compound & symmetry & case & functional & remark & result \\
\hline
peroxide defect formed by hole self-trapping (charge state +2) in amorphous In-Ga-Zn-O (In:Ga:Zn = 3:1:1) & - & mean over sites at the top of the valence band, Fermi level at the conduction band minimum, against the perfect film & DD-PBE0 & a learned potential made the glass; not checked against measurements, and a related check on crystals missed & formation energy in charge state +2 3.41 eV \\
a-InGaZnO$_4$ & - & Zn atom (bonded to 4 O and 1 H; to 4 O without the defect; 1.82 Å from the defect) at interstitial H (charge -1; as H on metal; nearest metals Zn at 1.7 Å, Zn at 1.8 Å, Ga at 3.0 Å, Ga at 3.0 Å and Zn at 3.2 Å) & HSE06 on r²SCAN geometries & such values missed their lab check; a learned potential made the glass; usually not the lowest form at this charge & C_Q(⁶⁷Zn) 13.8 MHz \\
gaseous W(C2Me2)(CO)4 & - & name: (2-butyne)tetracarbonyltungsten & ωB97X-D3(BJ) & - & charge on the W atom from Hirshfeld population analysis (HPA) 0.13 e; Hirshfeld charge on the 2-butyne ligand -0.03 e; algebraically smallest Hirshfeld charge of an individual carbon monoxide ligand -0.07 e; maximum Hirshfeld partial charge among the CO ligands 0.02 e \\
quartz (silicon dioxide) & P3$_2$21 & Cd-on-Si substitution, in its lowest form at each charge & HSEsol & a doubtful state; not checked against measurements & trap level E$_t$ − E$_v$ (0/-1) 2.95 eV \\